Calculated properties

HSE06 ΔSCF run on SiO2 on Si3N4, N atom (bonded to 1 H at 1.01 Å and 2 Si at 1.71 to 1.75 Å; 5.1 Å from the defect's centre; 2.9 Å into the amorphous Si3N4 from the other interface) at an N vacancy (charge -1; 5.8 Å into the amorphous Si3N4 from the interface) in a stack (remark: atoms' shifts narrowly missed their lab check; one small model of the interface; a lower structure may be missing) finished: defect-induced shift in the N 1s binding energy of the same atom = -0.17 eV
HSE06 ΔSCF on r²SCAN+rVV10 geometries run on bare monoclinic HfO2(001), N atom (in C6H16NSi; bonded to 2 C and Si) of reacted SiH3(NiPr2) (split into C6H16NSi (on Hf and O) and H (on Hf)), coverage 0.95 per nm² (remark: not checked against measurements; the surface is metastable, as it has a lower form; other products may be lower) finished: ΔBE(N 1s) vs. N bonded to 2 C and Si in SiH3(NiPr2)(g) = 0.20 eV
PBEsol ΔSCF on r²SCAN+rVV10 geometries run on (101) surface of α-cristobalite SiO2 bearing 2.4 trimethylsiloxy and 2.4 OH groups per square nanometer, N atom (in a molecule with no bond to the surface; bonded to 2 C and Zr; one of 3 alike) of intact adsorbed ZrCp(NMe2)3, coverage 0.61 per nm² (remark: not checked against measurements; one of several forms of this termination) finished: ΔEB N 1s relative to ZrCp(NMe2)3 in the gas phase, N with 2 C and Zr neighbours, averaged over 3 atoms = -0.78 eV
r²SCAN ΔSCF on r²SCAN+rVV10 geometries run on clean wurtzite ZnO(10-10), N atom (in C6H14N; bonded to 2 C, and to 2 Zn of the surface) of the adsorbed product of the step SiH3* → SiH2* + H* (earlier: SiH3(NiPr2) dissociates at its bond to NiPr2), coverage 0.75 per nm² (remark: not checked against measurements; the product may have lower forms) finished: ΔBE(N 1s) vs. N bonded to 2 C and Si in SiH3(NiPr2)(g) = -1.06 eV, initial-state part of the N 1s binding-energy shift relative to N bonded to 2 C and Si in gas-phase SiH3(NiPr2) = 0.75 eV, ΔEFS for N 1s relative to N bonded to 2 C and Si in gaseous SiH3(NiPr2) = -1.81 eV
PBEsol ΔSCF on r²SCAN+rVV10 geometries run on bare Co(0001) surface, N atom (bonded to N) of intact adsorbed N2, coverage 1.19 per nm² (remark: not checked against measurements) finished: N 1s XPS BE shift (ref. N bonded to N in N2 gas, adsorbate-free surface WF added) = -5.97 eV
HSE06 ΔSCF on r²SCAN geometries run on c-BN, (H_i + Mg_B) complex, charge 0, atom: N with 1 H at 0.99 Å, 3 B at 1.59 to 1.60 Å and 1 Mg at 1.84 Å, 1.0 Å from the defect (remark: such values missed their lab check) finished: N 1s core-level binding energy shift from the defect-free crystal = 0.62 eV
PBEsol ΔSCF on r²SCAN geometries run on AlN, (Y_Al + Li_Al) complex, charge -2, atom: N with 2 Al at 1.78 Å, 1 Li at 2.03 Å and 1 Y at 2.08 Å, 2.0 Å from the defect (remark: such values missed their lab check) finished: N 1s core-level binding energy shift from the defect-free crystal = -2.50 eV
RPBE ΔSCF on r²SCAN+rVV10 geometries run on distorted cubic TaN(100) without adsorbates, N atom (bonded to O, and to Ta of the surface) of intact adsorbed NO, coverage 0.65 per nm² (remark: not checked against measurements; the thin slab distorts; the surface is metastable, as it has a lower form; the slab is probably too thin, so it may be 0.4 eV off; a bond of the surface opens) finished: work-function-corrected N 1s binding energy shift vs. N with 3 bonded H neighbours in NH3 vapour (Φ of the adsorbate-free surface added) = -4.74 eV
PBEsol ΔSCF on r²SCAN+rVV10 geometries run on bare InP(110), N atom (bonded to 2 C, and to In of the surface) of intact adsorbed pyridine, coverage 0.68 per nm² (remark: not checked against measurements; less sure, as electrons probably drifted into a level that the hole pulls down) finished: nitrogen 1s core-level binding energy shift relative to N with 2 C neighbours in gaseous pyridine = -0.01 eV
HSE06 ΔSCF on r²SCAN+rVV10 geometries run on bare β-Si3N4(10-10), N atom (bonded to 2 C and Si, and to Si of the surface) of intact adsorbed SiMe3(NMe2), coverage 0.76 per nm² (remark: not checked against measurements; a bond of the surface opens) finished: N 1s core-level shift (CLS) from the N site with 2 C and one Si as nearest neighbors in an isolated DMATMS molecule = 2.85 eV
PBEsol ΔSCF on r²SCAN geometries run on cuprite (Cu2O), (N_O + Cl_O) complex, charge 0, atom: N with 5 Cu at 1.82 to 1.89 Å, part of the defect (remark: such values missed their lab check) finished: N 1s core-level binding energy shift relative to substitutional N on the O site in charge state -1 = 1.30 eV
r²SCAN ΔSCF run on 4H-SiC, (Si_C + N_C) complex, 4H polytype, charge +1, on the C site with 4 Si at 1.89 Å and the C site with 4 Si at 1.88 to 1.90 Å, atom: N with 4 Si at 1.88 to 1.92 Å, part of the defect (remark: such values missed their lab check) finished: N 1s core-level binding energy shift relative to substitutional N on the C site in charge state +1 = -0.06 eV, initial-state N 1s binding-energy shift with respect to the N_C defect with charge +1 = -0.04 eV, N 1s XPS shift due to final-state effects (referenced to nitrogen substituting for carbon in the +1 charge state) = -0.02 eV
PBEsol ΔSCF on HSE06 geometries run on Si3N4 on (001)-oriented Si, N atom (bonded to 3 Si at 1.74 to 1.78 Å; 4.3 Å from the defect's centre; 4.5 Å into the amorphous Si3N4 from the interface) at an N vacancy (charge +1; 1.6 Å into the amorphous Si3N4 from the interface) in a stack (remark: atoms' shifts narrowly missed their lab check; one small model of the interface) finished: core-level shift (CLS) of N 1s from its mean binding energy inside the pristine (defect-free) amorphous Si3N4 = 0.32 eV, N 1s initial-state shift with respect to the average binding energy in the interior of the amorphous Si3N4 without the defect = 0.49 eV, core-hole relaxation contribution to the N 1s chemical shift vs. the defect-free a-Si3N4 interior average = -0.17 eV
HSE06 ΔSCF run on Si3N4/Al0.25Ga0.75N system (polar Al0.25Ga0.75N orientations), N atom (bonded to 2 Si at 1.62 to 1.69 Å with an angle of 117°; 2.4 Å from the defect's centre; 3.9 Å into the amorphous Si3N4 from the interface at the N face (000-1) of Al0.25Ga0.75N) at interstitial H (charge -1; 5.4 Å into the amorphous Si3N4 from the interface at the N face (000-1) of Al0.25Ga0.75N) in a stack (remark: atoms' shifts narrowly missed their lab check; one small model of the interface; includes a wider rearrangement of the stack; includes this model's interface dipole) finished: N 1s XPS chemical shift relative to the average binding energy inside defect-free Al0.25Ga0.75N = -2.62 eV
RPBE ΔSCF on r²SCAN+rVV10 geometries run on bare Cu(111), N atom (bonded to 2 C and Hf; N-C 1.45 Å, N-Hf 2.04 Å) of intact adsorbed Hf(NEtMe)4, coverage 0.67 per nm² (remark: not checked against measurements) finished: core-level N 1s binding-energy shift (relative to N bonded to 2 C and Hf in gaseous Hf(NEtMe)4, after adding the adsorbate-free surface's work function) = -0.15 eV
r²SCAN ΔSCF on r²SCAN+rVV10 geometries run on hydroxylated (-111) surface of monoclinic ZrO2 with 4.5 bridging OH groups per nm², N atom (bonded to 3 F, and to Zr of the surface) of intact adsorbed NF3, coverage 0.75 per nm² (remark: not checked against measurements; at best metastable, as a reacted form is lower; less sure, as electrons probably drifted into a level that the hole pulls down; functionals disagree widely) finished: N 1s core-level shift with respect to N bound to 3 F atoms in gaseous NF3 = -2.03 eV, screening contribution to the N 1s binding energy shift with respect to N bound to 3 F atoms in gaseous NF3 = -2.66 eV
PBEsol ΔSCF on HSE06 geometries run on Si4O5N2 on Si(001), N atom (bonded to 3 Si at 1.72 to 1.77 Å; 3.3 Å from the defect's centre; 4.0 Å into the amorphous Si4O5N2 from the interface) at an N dangling bond (backed by two Si) with S in place of the N (charge 0; 4.0 Å into the amorphous Si4O5N2 from the interface) in a stack (remark: atoms' shifts narrowly missed their lab check; one small model of the interface) finished: defect-induced shift in the N 1s binding energy of the same atom = 0.12 eV, N 1s chemical shift due to initial-state effects, relative to the same atom in the defect-free system = 0.18 eV, contribution of final-state screening to the nitrogen 1s XPS shift compared with the same atom without the defect = -0.06 eV
PBEsol ΔSCF on r²SCAN+rVV10 geometries run on bare Pt(111) surface, N atom (bonded to 2 C, and to Pt of the surface) of intact adsorbed pyridine, coverage 0.94 per nm² (remark: not checked against measurements) finished: core-level N 1s binding-energy shift (relative to N bonded to 2 C in gaseous pyridine, after adding the adsorbate-free surface's work function) = -0.81 eV
r²SCAN ΔSCF on r²SCAN+rVV10 geometries run on unpassivated silicon (100) in the p(2×2) tilted-dimer structure, N atom (in C2H6N; bonded to 2 C, and to Si of the surface) of the adsorbed product of the step HfCp(NMe2)3 → Hf(C5H5)(NMe2)2* + NMe2*, coverage 0.85 per nm² (remark: not checked against measurements; the product may have lower forms) finished: nitrogen 1s core-electron binding-energy shift relative to N bonded to 2 C and Hf in gaseous HfCp(NMe2)3, averaged over 3 such atoms = 0.25 eV, initial state contribution to the N 1s XPS shift relative to N bonded to 2 C and Hf in HfCp(NMe2)3 vapour, mean of 3 such atoms = 1.65 eV, screening part of the nitrogen 1s chemical shift, ref. N bound to 2 C and Hf in gaseous (C5H5)Hf(NMe2)3, averaged over 3 such atoms = -1.40 eV
r²SCAN ΔSCF on r²SCAN+rVV10 geometries run on amorphous Al2O3 with 7.2 OH per nm², N atom (in C16H41N4Ta; bonded to H, 2 C and Ta) of reacted Ta(NtBu)(NEt2)3 (turned into C16H41N4Ta (with H2 from the slab, on O)), coverage 0.45 per nm² (remark: not checked against measurements; one small patch, and a learned potential made the glass; the surface is metastable, as it has a lower form; other products may be lower) finished: N 1s core-electron binding-energy shift compared with N bonded to 2 C and Ta in isolated gas-phase Ta(NtBu)(NEt2)3 = 2.11 eV, initial-state part of the N 1s shift (relative to N bonded to 2 C and Ta in gaseous Ta(NtBu)(NEt2)3) = 2.21 eV, final-state (screening) part of the N 1s shift (relative to N bonded to 2 C and Ta in gaseous Ta(NtBu)(NEt2)3) = -0.10 eV
HSE06 ΔSCF on r²SCAN+rVV10 geometries run on hydroxylated rutile SnO2(110) (OH_t 4.7 nm⁻², OH_br 4.7 nm⁻²), N atom (in C4H12N2Sn; bonded to 2 C and Sn; accepting an H bond from O) of the adsorbed product of the step O-H* + O-Sn(NMe2)3* → (O)2Sn(NMe2)2* + HNMe2 (earlier: Sn(NMe2)4 binds at O-H and loses NMe2 as HNMe2), coverage 0.78 per nm² (remark: not checked against measurements; the product may have lower forms) finished: nitrogen 1s binding energy minus that of nitrogen bonded to 2 carbon atoms and one tin atom in gaseous Sn(NMe2)4 = 0.88 eV
PBEsol ΔSCF on r²SCAN+rVV10 geometries run on amorphous InGaZnO4 surface at a coverage of 6.9 OH per nm², N atom (in C11H24N3Zr; bonded to H, 2 C and Zr; donating an H bond to O) of reacted ZrCp(NMe2)3 (turned into C11H24N3Zr (with H from the slab, on Ga and O)), coverage 0.86 per nm² (remark: not checked against measurements; one small patch, and a learned potential made the glass; the surface is metastable, as it has a lower form; other products may be lower) finished: ΔEB N 1s relative to ZrCp(NMe2)3 in the gas phase, N with 2 C and Zr neighbours, averaged over 3 atoms = 1.63 eV
r²SCAN ΔSCF on r²SCAN+rVV10 geometries run on bare Ge(100), with buckled dimers (p(2×2)), N atom (in C6H18N3Zr; bonded to 2 C and Zr; one of 2 alike) of the adsorbed product of the step Zr(NMe2)4 → Zr(NMe2)3* + NMe2*, coverage 0.78 per nm² (remark: not checked against measurements; the product may have lower forms) finished: ΔBE(N 1s) relative to N bound to 2 C and Zr in Zr(NMe2)4(g) = 0.29 eV, initial-state contribution to the N 1s core-level shift relative to N bonded to 2 C and Zr in gas-phase Zr(NMe2)4 = 1.91 eV, ΔEFS, final-state part of the N 1s CLS referenced to N bound to 2 C and Zr in gaseous Zr(N(CH3)2)4 = -1.62 eV
HSE06 ΔSCF on r²SCAN+rVV10 geometries run on hydroxylated bixbyite Y2O3(111), with 3.1 bridging OH per nm², N atom (in C6H18N3Ti; bonded to 2 C and Ti, and to Y of the surface; one of 2 alike) of the adsorbed product of the step O-H* + Ti(NMe2)4 → O-Ti(NMe2)3* + HNMe2, coverage 0.52 per nm² (remark: not checked against measurements; the product may have lower forms) finished: ΔBE(N 1s) vs. N bonded to 2 C and Ti in Ti(NMe2)4(g) = -0.58 eV
r²SCAN ΔSCF on r²SCAN+rVV10 geometries run on Si0.5Ge0.5(100) with OH and H coadsorbed at the Si and Ge sites, respectively, of every dimer, on alternate sides of the row, N atom (bonded to 2 C and Hf; one of 3 alike) of intact adsorbed Hf(NMe2)4, coverage 0.82 per nm² (remark: not checked against measurements; one random arrangement of the alloy; at best metastable, as a reacted form is lower) finished: shift of the nitrogen 1s binding energy from that of nitrogen bonded to 2 C and one Hf in tetrakis(dimethylamino)hafnium vapour = -0.60 eV, ΔBE_initial(N 1s) relative to N bound to 2 C and Hf in gas-phase TDMAHf = 0.45 eV, final-state relaxation part of the N 1s chemical shift relative to N bonded to 2 C and one Hf in an isolated Hf(NMe2)4 molecule = -1.05 eV
HSE06 ΔSCF run on epitaxial Al0.25Ga0.75N on GaN(0001) with no misfit strain relaxation, N atom (bonded to 4 Ga at 1.94 to 1.96 Å; 3.2 Å from the defect's centre; 3.5 Å into the GaN from the interface at the N face (000-1) of GaN) at an N vacancy (charge 0; spin moment 1 μB; 3.6 Å into the GaN from the interface at the N face (000-1) of GaN) in a stack (remark: atoms' shifts narrowly missed their lab check; one small model of the interface; the alloy is an ordered stand-in; the mean of any spin-split line) finished: N 1s XPS chemical shift relative to the average binding energy inside defect-free GaN = -0.15 eV